- cubic Y3GaP4 [Pm-3m, no. 221], fixed Y3InP4 cell: MS2 (remark: doubtful) density of states within about 0.2 eV of the Fermi level 0.252 states/eV per atom
- rhombohedral ordered PbSi1.5Ge0.5C2 [R3m, no. 160]: rev-vdW-DF2 density of states within about 0.2 eV of the Fermi level 0.186 states/eV per atom
- NbSe2, sheet: DFT (PBE) density of states within about 0.2 eV of the Fermi level 0.700 states/eV per atom, mean in-plane Young's modulus of the sheet 72.05 N/m
- FeNi3 [P4/mmm]: DFT (r2SCAN) density of states within about 0.2 eV of the Fermi level 0.984 states/eV per atom, mean Fermi velocity 3.173 10⁵ m/s, spin polarisation near the Fermi level -73.77 %, largest spin moment on one atom 2.931 μB; vs experiment: FeNi3 (phase not stated): ordered moment = 2.91 μB (for Fe)
- In [I4/mmm]: DFT (PBE) density of states within about 0.2 eV of the Fermi level 0.432 states/eV per atom, mean Fermi velocity 15.62 10⁵ m/s
- hcp Sc [P63/mmc, no. 194]: DFT (r2SCAN) density of states within about 0.2 eV of the Fermi level 1.932 states/eV per atom, mean Fermi velocity 2.332 10⁵ m/s
- tetragonal Ba2TaIrO6 [P4/mmm, no. 123], +4.5% (001) biaxial strain, out-of-plane dimension fixed: DFT-LDA density of states within about 0.2 eV of the Fermi level 0.440 states/eV per atom, energy relative to the unstrained cell 70.50 meV/atom, mean in-plane stress, positive in tension 16.61 GPa
- rhombohedral TaNb3CN3 [R3m, no. 160]: DFT (PBE) density of states within about 0.2 eV of the Fermi level 0.420 states/eV per atom
- hexagonal Ru5Pt [P-6m2, no. 187]: WC density of states within about 0.2 eV of the Fermi level 0.903 states/eV per atom
- cubic TiNb3Li4 [Im-3m, no. 229]: DFT-LDA density of states within about 0.2 eV of the Fermi level 0.531 states/eV per atom
- orthorhombic NaAgSe [Pmmm, no. 47], at 15 GPa: WC density of states within about 0.2 eV of the Fermi level 0.267 states/eV per atom
- cubic Mg2CeLa [Fm-3m, no. 225], +1% (001) biaxial strain: DFT-LDA density of states within about 0.2 eV of the Fermi level 3.491 states/eV per atom, mean Fermi velocity 0.924 10⁵ m/s, spin polarisation near the Fermi level 66.43 %, largest spin moment on one atom 0.781 μB
- rhombohedral ordered PbSi1.5Ge1.5C [R3m, no. 160], fixed Sn2Si3C2Ge3 cell: DFT-LDA density of states within about 0.2 eV of the Fermi level 0.195 states/eV per atom
- bcc Pt: DFT (PBEsol) density of states within about 0.2 eV of the Fermi level 0.998 states/eV per atom, mean Fermi velocity 6.647 10⁵ m/s
- hexagonal WAs [P63mc, no. 186]: DFT (r2SCAN) density of states within about 0.2 eV of the Fermi level 0.904 states/eV per atom
- ZrRuSi [P-62m]: TPSS density of states within about 0.2 eV of the Fermi level 0.457 states/eV per atom
- orthorhombic ScZrGa2 [Pmmm, no. 47], -2% (001) biaxial strain: DFT (PBEsol) density of states within about 0.2 eV of the Fermi level 0.781 states/eV per atom, mean Fermi velocity 3.558 10⁵ m/s, energy relative to the unstrained cell 6.577 meV/atom, mean in-plane stress, positive in tension -2.829 GPa
- tetragonal TaIrCo2 [P4/mmm, no. 123]: DFT (r2SCAN) density of states within about 0.2 eV of the Fermi level 0.632 states/eV per atom, mean Fermi velocity 3.402 10⁵ m/s
- CuSn2ZnO4 [P4mm]: DFT-LDA density of states within about 0.2 eV of the Fermi level 0.230 states/eV per atom
- tetragonal CdSnO2 [P4/nmm, no. 129], fixed MgSnO2 cell: rev-vdW-DF2 density of states within about 0.2 eV of the Fermi level 0.184 states/eV per atom
- rhombohedral ordered Ta0.2Nb0.8C [R-3m, no. 166], +1.5% shear, axes [11-20] and [0001]: DFT (PBE) density of states within about 0.2 eV of the Fermi level 0.385 states/eV per atom, energy relative to the unstrained cell 1.937 meV/atom, shear stress 3.640 GPa
- trigonal NbWSe2Te2 [P3m1, no. 156]: rSCAN density of states within about 0.2 eV of the Fermi level 0.519 states/eV per atom
- hexagonal HfWN2 [P-6m2, no. 187], +3% uniaxial strain parallel to [1-100]: DFT (PBE) density of states within about 0.2 eV of the Fermi level 0.327 states/eV per atom
- hexagonal TiMo3N4 [P-6m2, no. 187], +2% (11-20) biaxial strain: DFT (PBE) density of states within about 0.2 eV of the Fermi level 0.458 states/eV per atom, energy relative to the unstrained cell 16.68 meV/atom, mean in-plane stress, positive in tension 13.23 GPa